tetragonal Fe₂PtNi in P4mm, No. 99, +3% uniaxial strain along [001], other dimensions held by DFT (PBEsol) => avg. NN distance rNN 2.553 Å, d_min(Fe–first shell) 2.522 Å, maximum distance from Fe to its first-shell neighbors 2.693 Å
cubic antiperovskite Na₃OI, +2.4% biaxial strain in the (001) plane, other dimensions held by DFT (PBE) => avg. NN distance rNN 2.597 Å, d_min(Na–first shell) 2.369 Å, maximum distance from Na to its first-shell neighbors 2.426 Å
orthorhombic WRuP₂ in Pmn2₁, No. 31, +1.5% shear strain between [100] and [001] by DFT (PBEsol) => avg. NN distance rNN 2.432 Å, d_min(W–first shell) 2.440 Å, maximum distance from W to its first-shell neighbors 2.476 Å
monoclinic SnC₃O₈ in C2, No. 5, on the lattice of GeC3O8 by DFT (r2SCAN) => avg. NN distance rNN 1.413 Å, mean Sn-site bond distance (CN = 4) 1.973 Å
cubic KAlO₂ in Fd3̄m, No. 227, on the lattice of RbAlO2 by DFT (PBEsol) => avg. NN distance rNN 2.141 Å, mean K-site bond distance (CN = 20) 3.396 Å
orthorhombic Sn₃SSe₂ in Immm, No. 71, on the lattice of Pb3SSe2 by DFT (PBEsol) => avg. NN distance rNN 2.986 Å, mean Sn-site bond distance (CN = 6) 3.015 Å
AuSn4 in Ccce, on the lattice of PdSn4 by DFT (PBEsol) => avg. NN distance rNN 2.812 Å, mean Au-site bond distance (CN = 8) 2.835 Å
orthorhombic MgHf₂O₅ in Cmcm, No. 63, +2.25% uniaxial strain along [001], other dimensions held by DFT (PBEsol) => avg. NN distance rNN 2.016 Å, d_min(Mg–first shell) 2.017 Å, maximum distance from Mg to its first-shell neighbors 2.313 Å
tetragonal PtPd in I4₁/amd, No. 141, +2.4% shear strain between [001] and [110] by DFT (PBE) => avg. NN distance rNN 2.762 Å, d_min(Pt–first shell) 2.760 Å, maximum distance from Pt to its first-shell neighbors 2.812 Å
ScAl3N4 in Pmm2, on the lattice of GaAl3N4 by DFT (PBE) => avg. NN distance rNN 1.895 Å, mean Sc-site bond distance (CN = 4) 2.042 Å
TaSe₂, 2D sheet, -1.5% uniaxial strain along a shortest lattice vector by DFT (PBEsol) => avg. NN distance rNN 2.577 Å, height difference Δz between the highest and lowest atoms 3.348 Å, d_min(Se–first shell) 2.577 Å, maximum distance from Se to its first-shell neighbors 2.590 Å, transverse in-plane strain ε_trans 0.498 %
orthorhombic PtNiGeSi in Pmc2₁, No. 26, +0.75% shear strain between [001] and [100] by DFT (PBEsol) => avg. NN distance rNN 2.340 Å, d_min(Pt–first shell) 2.357 Å, maximum distance from Pt to its first-shell neighbors 2.853 Å
PbGeSSe in Pmn21, +4.5% shear strain between [001] and [100] by DFT (PBEsol) => avg. NN distance rNN 2.669 Å, d_min(Pb–first shell) 2.804 Å, maximum distance from Pb to its first-shell neighbors 3.151 Å
Chevrel-phase Mo6InSe8 in R-3, +2% biaxial strain in the (0001) plane, other dimensions held by DFT (PBEsol) => avg. NN distance rNN 2.555 Å, d_min(Se–first shell) 2.504 Å, maximum distance from Se to its first-shell neighbors 2.730 Å
orthorhombic Fe₄Co₃Ni in Cmmm, No. 65, +4.5% shear strain between [100] and [010] by DFT (PBEsol) => avg. NN distance rNN 2.387 Å, d_min(Fe–first shell) 2.383 Å, maximum distance from Fe to its first-shell neighbors 2.848 Å
SnPtS₄, 2D sheet, +2.4% biaxial strain in its plane by DFT (PBEsol) => avg. NN distance rNN 2.427 Å, height difference Δz between the highest and lowest atoms 2.718 Å, d_min(Pt–first shell) 2.388 Å, maximum distance from Pt to its first-shell neighbors 2.403 Å
monoclinic Ta₂TiVC₄ in C2/m, No. 12, +2% uniaxial strain along [010], other dimensions held by DFT (PBEsol) => avg. NN distance rNN 2.153 Å, d_min(V–first shell) 2.130 Å, maximum distance from V to its first-shell neighbors 2.155 Å
monoclinic TiNbGe₂Si₂ in C2, No. 5, +1% uniaxial strain along [100], other dimensions held by DFT (PBEsol) => avg. NN distance rNN 2.581 Å, d_min(Ge–first shell) 2.567 Å, maximum distance from Ge to its first-shell neighbors 3.291 Å
tetragonal GeCS₄ in I4̄, No. 82, on the lattice of GeSiS4 by DFT (PBEsol) => avg. NN distance rNN 1.925 Å, mean C-site bond distance (CN = 4) 1.846 Å
monoclinic In₄BP₅ in Cm, No. 8, +2% biaxial strain in the (001) plane, other dimensions held by DFT (r2SCAN) => avg. NN distance rNN 2.356 Å, d_min(In–first shell) 2.541 Å, maximum distance from In to its first-shell neighbors 2.634 Å
orthorhombic Hf₂ZrTiO₈ in C222, No. 21, +1.6% uniaxial strain along [001], other dimensions held by DFT (r2SCAN) => avg. NN distance rNN 2.020 Å, d_min(Ti–first shell) 1.972 Å, maximum distance from Ti to its first-shell neighbors 2.043 Å
orthorhombic ZrSnO₄ in Cmmm, No. 65, -3% biaxial strain in the (010) plane, other dimensions held by DFT (PBEsol) => avg. NN distance rNN 2.022 Å, d_min(Sn–first shell) 1.996 Å, maximum distance from Sn to its first-shell neighbors 2.057 Å
WNbTe₄, 2D sheet, +1% biaxial strain in its plane by DFT (PBEsol) => avg. NN distance rNN 2.733 Å, height difference Δz between the highest and lowest atoms 3.807 Å, d_min(Te–first shell) 2.712 Å, maximum distance from Te to its first-shell neighbors 2.804 Å
monoclinic ordered Ge₀.₅Si₀.₅O₂ in P2₁, No. 4, on the lattice of SnSiO4 by DFT (PBEsol) => avg. NN distance rNN 1.669 Å, mean Ge-site bond distance (CN = 4) 1.752 Å
rhombohedral CoRu in R3̄m, No. 166, on the lattice of CoFe by DFT (PBEsol) => avg. NN distance rNN 2.484 Å, mean Ru-site bond distance (CN = 12) 2.490 Å
monoclinic ordered Ta₁.₆Nb₀.₄C in C2/m, No. 12, +4.5% uniaxial strain along [100], other dimensions held by DFT (PBEsol) => avg. NN distance rNN 2.185 Å, d_min(Ta–first shell) 2.180 Å, maximum distance from Ta to its first-shell neighbors 2.238 Å
orthorhombic IrCo₅ in Cmmm, No. 65, -3% uniaxial strain along [100], other dimensions held by DFT (PBEsol) => avg. NN distance rNN 2.420 Å, d_min(Co–first shell) 2.387 Å, maximum distance from Co to its first-shell neighbors 2.530 Å
TiSnSe₄, 2D sheet, +0.75% biaxial strain in its plane by DFT (PBEsol) => avg. NN distance rNN 2.587 Å, height difference Δz between the highest and lowest atoms 3.118 Å, d_min(Se–first shell) 2.565 Å, maximum distance from Se to its first-shell neighbors 2.746 Å
TiSnS₄, 2D sheet, -1% biaxial strain in its plane by DFT (PBE) => avg. NN distance rNN 2.478 Å, height difference Δz between the highest and lowest atoms 2.932 Å, d_min(Sn–first shell) 2.540 Å, maximum distance from Sn to its first-shell neighbors 2.612 Å
rhombohedral Y₅N₃P₂ in R3̄m, No. 166, on the lattice of Sc5N3P2 by DFT (LDA) => avg. NN distance rNN 2.316 Å, mean radius of the first coordination shell around the yttrium site 2.269 Å
rhombohedral ordered Zr₀.₇₅Ti₀.₂₅N in R3̄m, No. 166, -3% biaxial strain in the (0001) plane, other dimensions held by DFT (PBEsol) => avg. NN distance rNN 2.178 Å, d_min(Zr–first shell) 2.217 Å, maximum distance from Zr to its first-shell neighbors 2.222 Å
trigonal ordered Ge₀.₂Si₀.₈C in P3m1, No. 156, on the lattice of HfSi4C5 by DFT (PBEsol) => avg. NN distance rNN 1.935 Å, mean Ge-site bond distance (CN = 4) 1.987 Å